Computed values

| Crystal | Case | Functional | Remark | Result |
|---|---|---|---|---|
| pristine Ru(0001) | surface Ru atom (bonded to 9 Ru, and to C of the adsorbate; level with the adsorbate-free surface's top heavy atom; one of 4 alike) beside reacted Cr(CO)6 (split into C4CrO4 (on Ru) and 2 × CO (on Ru)), areal coverage of 0.99 per square nanometer | PBEsol ΔSCF on r2SCAN+rVV10 geometries | its lab check passed, but had no case like this; other products may be lower | binding energy of the Ru 3d5/2 photoemission line (zero at the Fermi level, calibrated using one measured line) 279.63 eV; Ru 3d5/2 BE shift from the substrate signal -0.36 eV |
| bare, unpassivated (110) RuAl | surface Ru atom (bonded to 6 Al and 4 Ru, and to Cl of the adsorbate; 0.1 Å above the adsorbate-free surface's top heavy atom) beside intact adsorbed HCl, areal coverage of 1.00 per square nanometer | RPBE ΔSCF on r2SCAN+rVV10 geometries | its lab check passed, but had no case like this; its calibration, in a metal, may not carry over; at best metastable, as a reacted form is lower | binding energy of the Ru 3d5/2 photoemission line (zero at the Fermi level, calibrated using one measured line) 278.75 eV |